DFT results

orthorhombic LaMnN₂ [Pmmn], at 600 K / r²SCAN / cubic forces at classical thermal displacements percent of harmonic 20 / four phonon percent of heat carrying phonons scattering 9 / tunnelling percent of conductivity 9
orthorhombic YMgAlS₄ [Imma], at 600 K / r²SCAN / cubic forces at classical thermal displacements percent of harmonic 26 / four phonon percent of heat carrying phonons scattering 13 / tunnelling percent of conductivity 13
Sc2S3-type lutetium(III) selenide, at 300 K / r2SCAN+rVV10 / cubic forces at classical thermal displacements percent of harmonic 17 / four phonon percent of heat carrying phonons scattering 4 / tunnelling percent of conductivity 5
monoclinic K₃Ca₂UO₆ [C2/m], at 600 K / r2SCAN+U / cubic forces at classical thermal displacements percent of harmonic 24 / four phonon percent of heat carrying phonons scattering 11 / tunnelling percent of conductivity 16
SrGeWO6 [P312], at 300 K / r²SCAN / cubic forces at classical thermal displacements percent of harmonic 14 / four phonon percent of heat carrying phonons scattering 6 / tunnelling percent of conductivity 6
rhombohedral Zn₃GaRhO₆ [R3m], at 300 K / r²SCAN / cubic forces at classical thermal displacements percent of harmonic 17 / four phonon percent of heat carrying phonons scattering 9 / tunnelling percent of conductivity 1
tetragonal CmTeCl [P4/nmm], at 600 K / r2SCAN+rVV10 / cubic forces at classical thermal displacements percent of harmonic 23 / four phonon percent of heat carrying phonons scattering 12 / tunnelling percent of conductivity 7
orthorhombic Ba₄GaTaO₈ [Cmmm], at 300 K / r²SCAN / cubic forces at classical thermal displacements percent of harmonic 16 / four phonon percent of heat carrying phonons scattering 7 / tunnelling percent of conductivity 8
MgZnNI [Pnma], at 300 K / r²SCAN / cubic forces at classical thermal displacements percent of harmonic 17 / four phonon percent of heat carrying phonons scattering 13 / tunnelling percent of conductivity 9
rhombohedral La₆RhO₁₂ [R-3], at 300 K / r²SCAN / cubic forces at classical thermal displacements percent of harmonic 16 / four phonon percent of heat carrying phonons scattering 5 / tunnelling percent of conductivity 11
monoclinic PtSeS [P2₁/m], at 300 K / r2SCAN+rVV10 / cubic forces at classical thermal displacements percent of harmonic 13 / four phonon percent of heat carrying phonons scattering 4 / tunnelling percent of conductivity 0.00
tetragonal Ag₂HgSiTe₄ [I-42m], at 300 K / r2SCAN+rVV10 / cubic forces at classical thermal displacements percent of harmonic 24 / four phonon percent of heat carrying phonons scattering 38 / tunnelling percent of conductivity 23
monoclinic Bi₂Se₃ (bismuth(III) selenide) [P2₁/m], at 300 K / r2SCAN+rVV10 / cubic forces at classical thermal displacements percent of harmonic 20 / four phonon percent of heat carrying phonons scattering 8 / tunnelling percent of conductivity 13
orthorhombic BiAuO₃ [Pnma], at 300 K / r2SCAN+rVV10 / cubic forces at classical thermal displacements percent of harmonic 15 / four phonon percent of heat carrying phonons scattering 5 / tunnelling percent of conductivity 5
trigonal MnSnTeO₆ [P321], at 600 K / r2SCAN+U / cubic forces at classical thermal displacements percent of harmonic 19 / four phonon percent of heat carrying phonons scattering 6 / tunnelling percent of conductivity 14
rhombohedral Sr₆CdHf(BO₃)₆ [R-3], at 600 K / r²SCAN / cubic forces at classical thermal displacements percent of harmonic 20 / four phonon percent of heat carrying phonons scattering 19 / tunnelling percent of conductivity 53